compound & space group & functional & result \\
\hline
CoRh2 & P4/nmm & DFT-r2SCAN & saturation magnetisation μ_0M_s 0.77 T; spin polarization at the Fermi level -25 % \\
MnFe4Pd15 & P4/mmm & DFT-r2SCAN & average volume per atom 14.5 A^3/atom \\